DFT results

[DFT (PBEsol)] Ag2HgSiSe4 (I-42m), +2.25% shear strain between [110] and [001] (remark: without LO-TO splitting): highest zone-center phonon = 395 cm⁻¹
[r2SCAN meta-GGA] Rb2Li2ThO4 (C2/m): volume = 16.1 Å³ per atom
[HSE06 hybrid DFT] Mo2CrMn3 (R-3m), under biaxial strain of +1% in the (0001) plane (remark: without LO-TO splitting): highest zone-center phonon = 329 cm⁻¹
[r2SCAN meta-GGA] Ni2C (I4/mcm), 8 GPa: density of states within about 0.2 eV of the Fermi level = 0.325 states/eV per atom
[HSE06 hybrid DFT] beta-lithium aluminium oxide: computed band gap = 6.89 eV
[r2SCAN meta-GGA] Ba2La2O2Se3 (C2/m) (remark: doubtful): hole mass (harmonic mean over directions) = 0.710 m_e
[PBEsol+DMFT] W2PtNi (Pmm2): largest lasting moment of a d shell in the paramagnet = 0.091 μB, largest instantaneous moment of a d shell = 1.054 μB, mass enhancement of the quasiparticles = 1.135
[rev-vdW-DF2] In3GaS3Se3 (R3), biaxially strained by -3% in the (0001) plane, cell otherwise fixed: computed band gap = 0.00 eV
[DFT (PBEsol)] CdMgZnSSe2 (Cc), under uniaxial strain of +1.5% in the [010] direction, other dimensions fixed (remark: without LO-TO splitting): highest zone-center phonon = 327 cm⁻¹
[HSE06 hybrid DFT] ZrTaMo2 (Fm-3m), same cell size and shape as ZrTaNb2: computed band gap = 0.00 eV
[r2SCAN meta-GGA] Na2TaBiO6 (R3), at 4 GPa: lowest optical phonon at the zone centre (negative if imaginary) = 65.96 cm⁻¹, mean electronic relative permittivity = 4.944, long-wavelength refractive index (mean over directions) = 2.223, birefringence (extraordinary less ordinary index) = 0.020
[MS1] ordered Zn0.25Cd0.75S (I-42m): computed band gap = 1.72 eV
[MACE-MPA-0 (machine-learned potential)] Al3BP3As (Pmm2), under biaxial strain of +1.5% in the (001) plane: volume = 19.2 Å³ per atom
[AM05] LiMg3Ge8 (R-3m): volume = 20.5 Å³ per atom
[HSE06 hybrid DFT] FrFeF6 (R-3), same cell size and shape as FrOsF6: largest spin moment on one atom = 2.632 μB
[BEEF-vdW] MgSc2CSn (P4/mmm): lowest optical phonon at the zone centre (negative if imaginary) = 138.7 cm⁻¹